Simulation summary

[DFT (r2SCAN)] Pt5Se4 (space group P21/c), isolated Au impurity (remark: it replaces Pt): heat of solution at saturation = 0.53 eV, change of volume = 3.2 Å³ per solute atom
[hybrid DFT (HSE06)] beryllium monosulfide (BeS) (space group P42/mnm), (110) slab, half a layer of Be2S2 termination above Be, from the bulk band edges: electron affinity = 2.75 eV